According to LAK, the (11$\bar{2}$0) face of NaBeAs (sodium beryllium arsenide) (P6$_{3}$/mmc, #194) (3.8 Å film) (remark: doubtful: it includes the strain energy of another functional's geometry) has a surface energy of 0.8 J/m2.
At the DFT (LDA) level, the (1 1 0) face of RuNiAl$_{2}$ intermetallic (P4/mmm, #123) (10.5 Å film) (remark: doubtful: it includes the strain energy of another functional's geometry) shows a surface energy of 2.3 J/m2.
According to DFT-PBE, the (11-20) surface of AgGaNBr (R3m) (10.0 Å film) (remark: doubtful: it includes the strain energy of another functional's geometry) has a surface energy of 0.1 J/m2.
According to LAK, the (110) surface of SrCaTe2 (P4/mmm) (9.7 Å film) (remark: doubtful: it includes the strain energy of another functional's geometry) has a surface energy of 0.3 J/m2.
At the BLYP+D3(BJ) level, ordered Cd$_{0.5}$Zn$_{0.5}$Te (1 0 0) (Pmn2$_{1}$, #31) (6.8 Å film) (remark: doubtful: it includes the strain energy of another functional's geometry) shows a surface energy of 0.5 J/m2.
According to PW91, barium disilicide (11$\bar{2}$0) (P6/mmm, #191) (8.2 Å film) (remark: doubtful: it includes the strain energy of another functional's geometry) has a surface energy of 0.3 J/m2.
According to SevenNet-l3i5 (machine-learned potential), the (1 0 1) face of Sc$_{2}$Co intermetallic (I4/mcm, #140) (10.5 Å film) has a surface energy of 0.8 J/m2.
According to PET-MAD-S 1.6 (machine-learned potential), niobium(IV) carbide (1 1 0) (F$\bar{4}$3m, #216) (5.1 Å film) has a surface energy of 2.2 J/m2. When NbC (Fm-3m) is measured, the mean surface energy is 2.35 J/m².